Cs2NaTlF6 [Fm-3m, #225] was studied in r2SCANh, where its calculated largest spacing between adjacent energy levels near the Fermi level equals 5.358 eV and its calculated ε(lowest unoccupied) − ε(highest occupied) equals 5.358 eV.
ScGaN2 [Cm, #8] was studied in SG4, where its calculated minimum direct band gap equals 1.823 eV.
The (100) surface of MgCdSSe [Pmn21] (8.3 Å film) was studied in r2SCAN, where its valence band maximum below the vacuum level equals 6.39 eV.
Within LDA, Cu4SiGeS6 [P1, #1] is found to have an electron effective mass of 0.19 m_e.
Within rev-vdW-DF2, an aluminum atom occupying a tin lattice site in fluorite-type PtSn2 (1 in 16) is found to have a density of states within about 0.4 eV of the Fermi energy of 0.339 states/eV per atom.
Within r2SCAN, a (0001)-oriented surface of Ag2Cu3 [R-3m, #166] (10.7 Å film) is found to have a mean NN distance of 2.572 angstrom, a separation of the film's two opposite outermost atomic planes of 8.225 angstrom and a shortest interatomic distance d_min of 2.484 angstrom.
A (0001)-cut slab of Mg3Bi2 (about 14 Å thick) was studied in r2SCAN, where its valence band maximum below the vacuum level equals 5.33 eV.
The neutral aluminum vacancy in InAlPSb [P21/m, #11] (32-atom cell) was studied in PBEsol, where its mean radial shift ⟨Δr⟩ of the defect's first neighbours (negative if inward) equals 0.044 angstrom and its max. displacement of host atoms equals 0.440 angstrom.